Simulation summary

Compound  System  Method  Remark  C_Q(¹⁷O) [MHz]
InGaZnO₄ quenched into the amorphous state at 270 K ps⁻¹  O atom (bonded to 1 In, 1 Ga and 2 Zn; 3.57 Å from the defect) at interstitial H (charge -1; as a hydroxyl; nearest metals Ga at 2.3 Å, Ga at 2.3 Å, Zn at 2.4 Å, Zn at 2.5 Å and In at 3.2 Å)  HSE06 on r²SCAN geometries  such values missed their lab check; a learned potential made the glass; metals trap two of the electrons, and in HSE06 such forms are almost never as stable as charge +1; includes a lasting rearrangement of the glass  1.77